Calculated properties

Task: estimate the optB88-vdW//rev-vdW-DF2 result for the reaction Pt(MeCp)(CH3)3(g) + 4 chd(g) → Pt(s) + MeCpH(g) + 4 C6H6(g) + 2 H2(g) + 3 CH4(g) (MeCpH: 1-methylcyclopentadiene, chd: 1,3-cyclohexadiene) (remark: this method missed its lab check, putting depositions too far uphill).
Answer: reaction energy from total electronic energies -4.20 eV, ΔG_rxn (200 °C, each gas at 1 bar) -7.55 eV, ΔG_rxn (300 °C, each gas at 1 bar) -8.13 eV and ΔG_rxn (400 °C, each gas at 1 bar) -8.71 eV

Task: estimate the r2SCAN+rVV10//rev-vdW-DF2 result for the overall reaction ZrBr₄(g) + 4 SiH₃N(CH₃)₂(g) = ZrSi₂(s) + 4 CH₃NCH₂(g) + 2 SiBr₂(g) + 8 H₂(g) (remark: this method missed its lab check, putting depositions too far uphill).
Answer: reaction energy from total electronic energies 10.15 eV, ΔG_rxn (200 °C, each gas at 1 bar) 3.72 eV, ΔG_rxn (300 °C, each gas at 1 bar) 2.59 eV and ΔG_rxn (400 °C, each gas at 1 bar) 1.45 eV

Task: estimate the optB88-vdW//rev-vdW-DF2 result for the reaction Ti(C6H6)2(g) + 4 SiH2I2(g) → TiSi2(s) + 2 C6H6(g) + 2 SiHI3(g) + 2 H2(g) + 2 HI(g) (remark: this method missed its lab check, putting depositions too far uphill).
Answer: reaction energy from total electronic energies -0.32 eV, ΔG_rxn (200 °C, each gas at 1 bar) -1.97 eV, ΔG_rxn (300 °C, each gas at 1 bar) -2.29 eV and ΔG_rxn (400 °C, each gas at 1 bar) -2.61 eV

Q: What does optB88-vdW//rev-vdW-DF2 give for the reaction 9 MoO2Br2(g) + 13 SiCl4(g) + 26 H2(g) → Mo3Si(s) + 6 MoOBr3(g) + 12 SiO(g) + 52 HCl(g) (remark: this method missed its lab check, putting depositions too far uphill)?
A: The reaction energy from total electronic energies is 58.47 eV, the ΔG_rxn (200 °C, each gas at 1 bar) is 40.08 eV, the ΔG_rxn (300 °C, each gas at 1 bar) is 36.31 eV and the ΔG_rxn (400 °C, each gas at 1 bar) is 32.59 eV.

Q: What does RPBE//rev-vdW-DF2 give for the reaction Co(Me-amd)2(g) + 21/10 (CH3)3CNH2(g) → Co(s) + 21/10 CH3C(CH2)NH2(g) + 14/5 CHCNH2(g) + 3/5 N2(g) + 9/2 CH4(g) (Me-amd: N,N'-dimethylacetamidinate) (remark: this method missed its lab check, putting depositions too far uphill)?
A: The reaction energy from total electronic energies is 4.10 eV, the ΔG_rxn (200 °C, each gas at 1 bar) is -1.62 eV, the ΔG_rxn (300 °C, each gas at 1 bar) is -2.68 eV and the ΔG_rxn (400 °C, each gas at 1 bar) is -3.73 eV.

Task: estimate the rev-vdW-DF2 result for the reaction Ir(CH2CHCHCH2)Cp(g) + 10 H2O(g) → Ir(s) + CH2CHCHCH2(g) + 5 CO2(g) + 25/2 H2(g) (remark: this method missed its lab check, putting depositions too far uphill).
Answer: reaction energy from total electronic energies 3.28 eV, ΔG_rxn (200 °C, each gas at 1 bar) -2.85 eV, ΔG_rxn (300 °C, each gas at 1 bar) -3.68 eV and ΔG_rxn (400 °C, each gas at 1 bar) -4.53 eV

Task: estimate the rev-vdW-DF2 result for the reaction WOCl4(g) + 3 HCOOH(g) → W(s) + 3 CO2(g) + 4 HCl(g) + H2O(g) (remark: this method missed its lab check, putting depositions too far uphill).
Answer: reaction energy from total electronic energies 1.38 eV, ΔG_rxn (200 °C, each gas at 1 bar) -1.41 eV, ΔG_rxn (300 °C, each gas at 1 bar) -1.91 eV and ΔG_rxn (400 °C, each gas at 1 bar) -2.41 eV

Q: What does optB88-vdW//rev-vdW-DF2 give for the reaction Ni(CH2CHCH2)Cp(g) + 16 N2O(g) → Ni(s) + 8 CO2(g) + 5 H2(g) + 16 N2(g) (remark: this method missed its lab check, putting depositions too far uphill)?
A: The reaction energy from total electronic energies is -38.78 eV, the ΔG_rxn (200 °C, each gas at 1 bar) is -48.18 eV, the ΔG_rxn (300 °C, each gas at 1 bar) is -49.83 eV and the ΔG_rxn (400 °C, each gas at 1 bar) is -51.51 eV.

Q: What does RPBE//rev-vdW-DF2 give for the reaction RuCp2(g) + 6 AlH3(N(CH3)3)(g) → RuAl6(s) + 6 N(CH3)3(g) + 5 C2H4(g) + 4 H2(g) (remark: this method missed its lab check, putting depositions too far uphill)?
A: The reaction energy from total electronic energies is -4.30 eV, the ΔG_rxn (200 °C, each gas at 1 bar) is -9.29 eV, the ΔG_rxn (300 °C, each gas at 1 bar) is -10.40 eV and the ΔG_rxn (400 °C, each gas at 1 bar) is -11.50 eV.

Q: What does r2SCAN+rVV10//rev-vdW-DF2 give for the reaction Cu(hfac)(cod)(g) + 4 O2(g) + 5/3 NH3(g) → Cu(s) + cod(g) + 5 CO2(g) + 5/6 N2(g) + 6 HF(g) (cod: 1,5-cyclooctadiene, hfac: hexafluoroacetylacetonate) (remark: this method missed its lab check, putting depositions too far uphill)?
A: The reaction energy from total electronic energies is -17.11 eV, the ΔG_rxn (200 °C, each gas at 1 bar) is -21.60 eV, the ΔG_rxn (300 °C, each gas at 1 bar) is -22.48 eV and the ΔG_rxn (400 °C, each gas at 1 bar) is -23.36 eV.

Q: What does optB88-vdW//rev-vdW-DF2 give for the reaction 1/2 [ScCl3]2(g) + 4 SiH3N(CH3)2(g) → ScSi(s) + 4 CH3NCH2(g) + 3 SiH3Cl(g) + 7/2 H2(g) (remark: this method missed its lab check, putting depositions too far uphill)?
A: The reaction energy from total electronic energies is 7.25 eV, the ΔG_rxn (200 °C, each gas at 1 bar) is 2.77 eV, the ΔG_rxn (300 °C, each gas at 1 bar) is 2.00 eV and the ΔG_rxn (400 °C, each gas at 1 bar) is 1.23 eV.

Task: estimate the r2SCAN+rVV10//rev-vdW-DF2 result for the reaction Cu(hfac)(cod)(g) + 3/2 [AlCl3]2(g) + 7/2 H2(g) → CuAl2(s) + Al(hfac)Cl2(g) + cod(g) + 7 HCl(g) (cod: 1,5-cyclooctadiene, hfac: hexafluoroacetylacetonate) (remark: this method missed its lab check, putting depositions too far uphill).
Answer: reaction energy from total electronic energies 6.90 eV, ΔG_rxn (200 °C, each gas at 1 bar) 4.64 eV, ΔG_rxn (300 °C, each gas at 1 bar) 4.18 eV and ΔG_rxn (400 °C, each gas at 1 bar) 3.73 eV

Q: What does optB88-vdW//rev-vdW-DF2 give for the reaction 2 Ni(dmap)2(g) + 13 Al(CH3)2Cl(g) → Ni2Al3(s) + 7/2 Al(dmap)(CH3)2(g) + 1/2 Al(dmap)Cl2(g) + 6 Al(CH3)Cl2(g) + 13/2 C2H2(g) + 13 H2(g) (dmap: 1-dimethylamino-2-propoxide) (remark: this method missed its lab check, putting depositions too far uphill)?
A: The reaction energy from total electronic energies is 10.44 eV, the ΔG_rxn (200 °C, each gas at 1 bar) is 0.82 eV, the ΔG_rxn (300 °C, each gas at 1 bar) is -0.67 eV and the ΔG_rxn (400 °C, each gas at 1 bar) is -2.21 eV.

Task: estimate the r2SCAN+rVV10//rev-vdW-DF2 result for the reaction NiCp(NO)(g) → Ni(s) + 13/4 C(s) + 1/2 CO2(g) + 1/2 N2(g) + 5/4 CH4(g) (remark: this method missed its lab check, putting depositions too far uphill).
Answer: reaction energy from total electronic energies -4.46 eV, ΔG_rxn (200 °C, each gas at 1 bar) -5.20 eV, ΔG_rxn (300 °C, each gas at 1 bar) -5.34 eV and ΔG_rxn (400 °C, each gas at 1 bar) -5.47 eV

Q: What does optB88-vdW//rev-vdW-DF2 give for the reaction 5 Ti(CH3)2Cp2(g) + 6 Si2Cl6(g) + 20 H2(g) → Ti5Si3(s) + 9 SiCl4(g) + 30 C2H4(g) (remark: this method missed its lab check, putting depositions too far uphill)?
A: The reaction energy from total electronic energies is 6.95 eV, the ΔG_rxn (200 °C, each gas at 1 bar) is 0.22 eV, the ΔG_rxn (300 °C, each gas at 1 bar) is -1.61 eV and the ΔG_rxn (400 °C, each gas at 1 bar) is -3.31 eV.

Task: estimate the RPBE//rev-vdW-DF2 result for the reaction Cu(hfac)2(g) + 5/2 [AlH(CH3)2]3(g) → CuAl(s) + Al(hfac)(CH3)2(g) + 11/2 AlH2(CH3)(g) + 7/2 CH3CCH(g) + 2 CO(g) + 6 HF(g) (hfac: hexafluoroacetylacetonate) (remark: this method missed its lab check, putting depositions too far uphill).
Answer: reaction energy from total electronic energies 10.03 eV, ΔG_rxn (200 °C, each gas at 1 bar) -1.76 eV, ΔG_rxn (300 °C, each gas at 1 bar) -3.94 eV and ΔG_rxn (400 °C, each gas at 1 bar) -6.10 eV